First-principles data

Compound & Space group & Theory & Mean atomic volume [Å³ per atom] \\
\hline
ZrHfCN & P3m1, trigonal & PET-OMat-S (machine-learned potential) & 12.4 \\